ZnGa4 (No. 114) by r2SCAN -> interband contribution to ε2 at 3 eV 8.9, interband contribution to ε2 at 5 eV 1.7